Computed values

Ru(0001), with a quarter layer of O in hcp hollows (2×2), surface Ru atom (bonded to O and 9 Ru, and to Sn of the adsorbate; 1.1 Å below the adsorbate-free surface's top heavy atom) beside intact adsorbed Sn(NMe2)4, coverage 0.99 per nm² by r²SCAN ΔSCF on r²SCAN+rVV10 geometries (remark: its lab check passed, but had no case like this; at best metastable, as a reacted form is lower; a bond of the surface opens) => Ru 3d5/2 BE (vs. EF, one-point calibration to experiment) 279.98 eV, Ru 3d5/2 BE shift from the substrate signal -0.01 eV, Ru 3d5/2 CLS in the initial-state approximation, relative to the substrate peak 0.02 eV, final-state (screening) contribution to the Ru 3d5/2 binding energy shift from the substrate line -0.03 eV